Calculated properties

SrCu₂SiSe₄ in C2, No. 5 / r²SCANh / calculated energy band gap: 1.82 eV
Mg₃HgB₆O₁₃ in R3m, No. 160 / DFT-HSE06 / calculated energy band gap: 4.79 eV
MgAl₆GeP₈ in Pmn2₁, No. 31 / DFT-HSE06 / calculated energy band gap: 2.08 eV
Si₂As₂H₇ in P1̄, No. 2 / DFT-r2SCAN / calculated energy band gap: 2.65 eV
LiN₃ (lithium azide) in C2/m, No. 12 / DFT-HSE06 / calculated energy band gap: 5.02 eV
ReTe2 in P-1 / r²SCAN+rVV10 / calculated energy band gap: 0.57 eV
BaPt₂Au₃ in P6/mmm, No. 191 / DFT-r2SCAN / calculated energy band gap: 0.00 eV
Sr2MgGeO5 in Ima2 / DFT-HSE06 / calculated energy band gap: 2.86 eV